1. (100)-oriented Ni₂Ti₄O surface (Fd3̄m): the study of adsorption in BEEF-vdW (on RPBE's structures) σ_BEEF-vdW(ΔE_ads(H)) 0.07 eV, σ_BEEF-vdW(ΔE_ads(Cl)) 0.23 eV, BEEF-vdW ensemble uncertainty in the adsorption energy difference between H and Cl 0.22 eV
2. (010)-oriented ZnHg₂Te₃ surface (Imm2): r2SCAN+rVV10 ionization energy 5.17 eV